{"formula": "La2NiN2", "sg": "#139", "case": "point defect O_N, 1 out of 10", "xc": "r2SCAN+rVV10", "remark": "doubtful: the average over energy may be far from the value at the Fermi level itself, and can even change the other way", "DOS within ~0.4 eV of EF [states/eV per atom]": 0.240}
{"formula": "Ni6Zn2C", "sg": "#225", "case": "neutral point defect V_Zn, calculated in a cell of 36 atoms", "xc": "r2SCAN", "DOS within ~0.4 eV of EF [states/eV per atom]": 0.801}
{"formula": "Mo2RhCo", "sg": "#123", "case": "point defect Nb_Mo, 1 out of 16", "xc": "HISS", "remark": "doubtful: the cell isn't fully relaxed", "DOS within ~0.4 eV of EF [states/eV per atom]": 0.418}
{"formula": "TiMo2Al8", "sg": "#8", "xc": "r2SCAN+SOC", "DOS within ~0.4 eV of EF [states/eV per atom]": 0.406}